Formula & System & Method & Remark & Result \\
\hline
reaction CoCp(CO)* → Co(Cp)* + CO* on Co(0001) & - & harmonic transition-state theory on rev-vdW-DF2 & this method missed its lab check on barriers & log10 of the forward rate constant in s⁻¹ (200 °C) 9.2; log10 of the forward rate constant in s⁻¹ (300 °C) 9.9; log10 of the forward rate constant in s⁻¹ (400 °C) 10.4; log10 of the backward rate constant in s⁻¹ (300 °C, per site at unit coverages) 10.4 \\
the reaction AlH3(N(CH3)3)* → AlH2(N(CH3)3)* + H* on Al/Co-terminated CoAl(110) precovered with 3.3 PF3 per nm² & 0.91 nm² cell & harmonic transition-state theory on rev-vdW-DF2 & this method missed its lab check on clean surfaces' barriers; may be too fast, as any rise to the separated fragments isn't counted & log10 of the forward rate constant in s⁻¹ (200 °C) 13.0; log10 of the forward rate constant in s⁻¹ (300 °C) 13.1; log10 of the forward rate constant in s⁻¹ (400 °C) 13.1; log10 of the reaction probability per collision from the gas (300 °C, if the layer doesn't block it) 0.0 \\
NH$_2$NH* → NH$_2$* + NH* on Ir(100) & - & harmonic transition-state theory on rev-vdW-DF2 & this method missed its lab check on barriers & log10 of the forward rate constant in s⁻¹ (200 °C) 10.3; log10 of the forward rate constant in s⁻¹ (300 °C) 10.8; log10 of the forward rate constant in s⁻¹ (400 °C) 11.2; log10 of the backward rate constant in s⁻¹ (300 °C, per site at unit coverages) -3.8 \\
the reaction Cu(P(CH3)3)(Cp)* + O* → Cu(cyclo[CCHCHCHCH])(P(CH3)3)* + OH* on Cu(111) & - & harmonic transition-state theory on RPBE//rev-vdW-DF2 & - & log10 of the forward rate constant in s⁻¹ (200 °C, per site at unit coverages) 5.6; log10 of the forward rate constant in s⁻¹ (300 °C, per site at unit coverages) 6.8; log10 of the forward rate constant in s⁻¹ (400 °C, per site at unit coverages) 7.7 \\
the reaction MoCl5* → MoCl4* + Cl* on Si-terminated Mo3Si(110) precovered with 3.0 N(CH3)2 per nm² & 1.35 nm² cell & harmonic transition-state theory on optB88-vdW//rev-vdW-DF2 & the same calculation in rev-vdW-DF2 missed its lab check on clean surfaces' barriers; the layer rearranges into a higher form than its reference, and a lower one may exist; may be too fast, as any rise to the separated fragments isn't counted & log10 of the forward rate constant in s⁻¹ (200 °C) 11.0; log10 of the forward rate constant in s⁻¹ (300 °C) 11.3; log10 of the forward rate constant in s⁻¹ (400 °C) 11.6; log10 of the reaction probability per collision from the gas (300 °C, if the layer doesn't block it) 0.0 \\
the reaction Al(CH3CH(CH2)CH3)3* + RuF5* → Al(CH3CH(CH2)CH3)3F* + RuF4* on Al/Ru-terminated RuAl(110) & - & harmonic transition-state theory on r2SCAN+rVV10//rev-vdW-DF2 & the same calculation in rev-vdW-DF2 missed its lab check on barriers; close to its periodic image, so may depend on the cell's size; the slab's lower magnetic state isn't used; further bonds break past the saddle & log10 of the forward rate constant in s⁻¹ (200 °C, per site at unit coverages) 8.0; log10 of the forward rate constant in s⁻¹ (300 °C, per site at unit coverages) 8.7; log10 of the forward rate constant in s⁻¹ (400 °C, per site at unit coverages) 9.2 \\
dissociation step *Ru(CO)$_5$ → *Ru(CO)$_4$ + *CO on O/Ru(0001) with 10.1 O atoms per nm² already on the surface & 1.59 nm² surface supercell & harmonic transition-state theory on RPBE//rev-vdW-DF2 & an adsorbed state may be short-lived; may be too fast, as any rise to the separated fragments isn't counted & log10 of the forward rate constant in s⁻¹ (200 °C) 11.9; log10 of the forward rate constant in s⁻¹ (300 °C) 12.0; log10 of the forward rate constant in s⁻¹ (400 °C) 12.1 \\
reaction MoH2(EtCp)2* → MoH2(cyclo[C(CH2CH2)CHCHCHCH])(EtCp)* + H* on Mo(110) & - & harmonic transition-state theory on rev-vdW-DF2 & this method missed its lab check on barriers; an adsorbate's ring lies on the surface, and has nearly left its metal; it probably has a faster way to split & log10 of the forward rate constant in s⁻¹ (200 °C) 6.3; log10 of the forward rate constant in s⁻¹ (300 °C) 7.4; log10 of the forward rate constant in s⁻¹ (400 °C) 8.1; log10 of the backward rate constant in s⁻¹ (300 °C, per site at unit coverages) 2.9 \\
breakdown of RhCl(PF3)2* into RhCl(PF3)* and PF3* on an Rh(211) surface carrying a preadsorbed Al layer of 5.6 atoms per nm² & 1.78 nm² surface supercell & harmonic transition-state theory on r2SCAN+rVV10//rev-vdW-DF2 & the same calculation in rev-vdW-DF2 missed its lab check on clean surfaces' barriers; an adsorbed state may be short-lived; it may split as it lands; the slab's lower magnetic state isn't used; may be too fast, as any rise to the separated fragments isn't counted & log10 of the forward rate constant in s⁻¹ (200 °C) 7.8; log10 of the forward rate constant in s⁻¹ (300 °C) 8.7; log10 of the forward rate constant in s⁻¹ (400 °C) 9.3 \\
SiI$_2$N(C(CH$_3$)(NCH(CH$_3$)$_2$))(CH(CH$_3$)$_2$)* decomposition to SiI$_2$* and iPr-amd* on CoSi$_2$(110) with Co/Si termination & iPr-amd: N,N'-diisopropylacetamidinate & harmonic transition-state theory on RPBE//rev-vdW-DF2 & further bonds break past the saddle & log10 of the forward rate constant in s⁻¹ (200 °C) 2.3; log10 of the forward rate constant in s⁻¹ (300 °C) 4.1; log10 of the forward rate constant in s⁻¹ (400 °C) 5.3 \\
reaction Hf(NH3)(Cp)* → Hf(NH2)(Cp)* + H* on Hf/N-terminated HfN(100) & - & harmonic transition-state theory on r2SCAN+rVV10//rev-vdW-DF2 & the same calculation in rev-vdW-DF2 missed its lab check on barriers; the barrier may be too low, as DFT didn't follow the whole path & log10 of the forward rate constant in s⁻¹ (200 °C) 11.3; log10 of the forward rate constant in s⁻¹ (300 °C) 11.4; log10 of the forward rate constant in s⁻¹ (400 °C) 11.5; log10 of the backward rate constant in s⁻¹ (300 °C, per site at unit coverages) -8.9 \\
SiH$_2$I$_2$* → SiHI$_2$* + H* over Si-terminated tetragonal MoSi$_2$(112) in the presence of 2.4 (CH$_3$)$_3$CN per nm² & 1.65 nm² surface supercell & harmonic transition-state theory on rev-vdW-DF2 & this method missed its lab check on clean surfaces' barriers; the barrier may be too low, as DFT didn't follow the whole path & log10 of the forward rate constant in s⁻¹ (200 °C) 8.2; log10 of the forward rate constant in s⁻¹ (300 °C) 9.1; log10 of the forward rate constant in s⁻¹ (400 °C) 9.7; log10 of the backward rate constant in s⁻¹ (300 °C, per site at unit coverages) 0.7; log10 of the reaction probability per collision from the gas (300 °C, if the layer doesn't block it) -4.4 \\
reaction RuCl2(CO)3* → RuCl2(CO)2* + CO* on Ru/Si-terminated CsCl-type RuSi(110) precovered with 5.1 Cl per nm² & 0.97 nm² surface supercell & harmonic transition-state theory on rev-vdW-DF2 & this method missed its lab check on clean surfaces' barriers; the surface itself rearranges; an adsorbed state may be short-lived; the saddle has no imaginary mode on a rigid slab; the layer rearranges into a higher form than its reference, and a lower one may exist; may be too fast, as any rise to the separated fragments isn't counted & log10 of the forward rate constant in s⁻¹ (200 °C) 5.8; log10 of the forward rate constant in s⁻¹ (300 °C) 6.9; log10 of the forward rate constant in s⁻¹ (400 °C) 7.7 \\
the reaction Si3H8* → SiH3SiH2* + SiH3* on Si-terminated tetragonal WSi2(112) precovered with 9.6 CO per nm² & 1.24 nm² cell & harmonic transition-state theory on r2SCAN+rVV10//rev-vdW-DF2 & the same calculation in rev-vdW-DF2 missed its lab check on clean surfaces' barriers; the surface itself rearranges; the layer rearranges into a lower form than its reference; the layer has a lower arrangement that the search missed; counts from the reactant's rearranged layer; the search may have missed a lower arrangement of the layer; may include a further rebuilding of the surface; the layer is metastable; a lower path may have been missed; no saddle, and the path may rise further & log10 of the forward rate constant in s⁻¹ (200 °C) -16.9; log10 of the forward rate constant in s⁻¹ (300 °C) -11.6; log10 of the forward rate constant in s⁻¹ (400 °C) -7.8 \\
the reaction cyclo[CH(CH3)CH2N(CH3)2SiHO]* → SiHN(CH2CH(CH3)(O))(CH3)2* on Ni(111) & - & harmonic transition-state theory on RPBE//rev-vdW-DF2 & - & log10 of the forward rate constant in s⁻¹ (200 °C) -5.0; log10 of the forward rate constant in s⁻¹ (300 °C) -2.0; log10 of the forward rate constant in s⁻¹ (400 °C) 0.1; log10 of the backward rate constant in s⁻¹ (300 °C) 10.2 \\
RhCl3* ⟶ RhCl2* + Cl* on a 20.2 nm⁻² Rh-precovered, Si-terminated RhSi(011) surface (MnP type, b < a < c) & 1.58 nm² surface supercell & harmonic transition-state theory on optB88-vdW//rev-vdW-DF2 & the same calculation in rev-vdW-DF2 missed its lab check on clean surfaces' barriers; an adsorbed state may be short-lived; it may split as it lands; the saddle is mainly another motion than the bond's breaking; may be too fast, as any rise to the separated fragments isn't counted & log10 of the forward rate constant in s⁻¹ (200 °C) 10.6; log10 of the forward rate constant in s⁻¹ (300 °C) 11.0; log10 of the forward rate constant in s⁻¹ (400 °C) 11.2 \\
reaction AlH2(Cp)* → AlH2* + (Cp)* on Al/Cu-terminated η2-CuAl(001) (axes b < c < a) & - & harmonic transition-state theory on rev-vdW-DF2 & this method missed its lab check on barriers; the saddle has no imaginary mode on a rigid slab & log10 of the forward rate constant in s⁻¹ (200 °C) 7.2; log10 of the forward rate constant in s⁻¹ (300 °C) 8.0; log10 of the forward rate constant in s⁻¹ (400 °C) 8.6; log10 of the backward rate constant in s⁻¹ (300 °C, per site at unit coverages) 6.7; log10 of the reaction probability per collision from the gas (300 °C) 0.0 \\
splitting of surface-bound AlH$_2$(acac) into AlH$_2$* and acac* at Pt(111) & acac: acetylacetonate & harmonic transition-state theory on rev-vdW-DF2 & this method missed its lab check on barriers; the path may rise further; only an estimate, as no saddle converged; further bonds break past the saddle & log10 of the forward rate constant in s⁻¹ (200 °C) 11.7; log10 of the forward rate constant in s⁻¹ (300 °C) 11.8; log10 of the forward rate constant in s⁻¹ (400 °C) 11.9; log10 of the reaction probability per collision from the gas (300 °C) -4.2 \\
Ta(CO)$_2$* decomposition to Ta(CO)* and CO* over the N-terminated (10-11) facet of epsilon-TaN & - & harmonic transition-state theory on RPBE//rev-vdW-DF2 & - & log10 of the forward rate constant in s⁻¹ (200 °C) 2.9; log10 of the forward rate constant in s⁻¹ (300 °C) 4.7; log10 of the forward rate constant in s⁻¹ (400 °C) 6.0 \\
reaction Al(CH3CH(CH2)CH3)2(Me-amd)* → Al(CH3CH(CH2)CH3)2* + Me-amd* on Al/Cu-terminated θ-CuAl2(101) & Me-amd: N,N'-dimethylacetamidinate & harmonic transition-state theory on r2SCAN+rVV10//rev-vdW-DF2 & the same calculation in rev-vdW-DF2 missed its lab check on barriers & log10 of the forward rate constant in s⁻¹ (200 °C) 10.5; log10 of the forward rate constant in s⁻¹ (300 °C) 11.1; log10 of the forward rate constant in s⁻¹ (400 °C) 11.5; log10 of the backward rate constant in s⁻¹ (300 °C, per site at unit coverages) 10.7; log10 of the reaction probability per collision from the gas (300 °C) 0.0 \\
reaction AlH3(N(CH3)3)* → AlH2(N(CH3)3)* + H* on Al-terminated Al3Ta(110) precovered with 7.2 CH3 per nm² & 1.4 nm² surface supercell & harmonic transition-state theory on r2SCAN+rVV10//rev-vdW-DF2 & the same calculation in rev-vdW-DF2 missed its lab check on clean surfaces' barriers; an adsorbed state may be short-lived; the layer has a lower arrangement that the search missed; only an estimate, as no saddle converged; may be too fast, as any rise to the separated fragments isn't counted & log10 of the forward rate constant in s⁻¹ (200 °C) 12.0; log10 of the forward rate constant in s⁻¹ (300 °C) 12.1; log10 of the forward rate constant in s⁻¹ (400 °C) 12.2 \\
SiH$_3$N(CH$_3$)$_2$* → SiH$_2$N(CH$_3$)$_2$* + H* on the Si-terminated NiSi$_2$(111) surface with 7.8 CO/nm² preadsorbed & 1.15 nm² surface supercell & harmonic transition-state theory on RPBE//rev-vdW-DF2 & the surface itself rearranges; an adsorbed state may be short-lived; the layer has a lower arrangement that the search missed; the layer is metastable; may be too fast, as any rise to the separated fragments isn't counted; the reactant is unbound in this method, so this means little & log10 of the forward rate constant in s⁻¹ (200 °C) 1.8; log10 of the forward rate constant in s⁻¹ (300 °C) 3.7; log10 of the forward rate constant in s⁻¹ (400 °C) 5.1 \\
reaction Ti(N(CH3)2)Cp(NH)* + H* → TiCp(NH)* + HN(CH3)2* on N/Ti-terminated TiN(100) & - & harmonic transition-state theory on r2SCAN+rVV10//rev-vdW-DF2 & the same calculation in rev-vdW-DF2 missed its lab check on barriers; the saddle is only one stage's, and another may be higher; DFT didn't follow the whole path & log10 of the forward rate constant in s⁻¹ (200 °C, per site at unit coverages) -5.7; log10 of the forward rate constant in s⁻¹ (300 °C, per site at unit coverages) -2.4; log10 of the forward rate constant in s⁻¹ (400 °C, per site at unit coverages) -0.1; log10 of the backward rate constant in s⁻¹ (300 °C, per site at unit coverages) 4.1 \\
elementary step AlH$_2$(CH$_2$CHCH$_2$)* + * → AlH(CH$_2$CHCH$_2$)* + H* on Ni$_2$Al$_3$(10-11) with Al termination & - & harmonic transition-state theory on RPBE//rev-vdW-DF2 & the barrier may be too low, as DFT didn't follow the whole path & log10 of the forward rate constant in s⁻¹ (200 °C) 8.3; log10 of the forward rate constant in s⁻¹ (300 °C) 9.3; log10 of the forward rate constant in s⁻¹ (400 °C) 9.9; log10 of the backward rate constant in s⁻¹ (300 °C, per site at unit coverages) 5.4; log10 of the reaction probability per collision from the gas (300 °C) 0.0 \\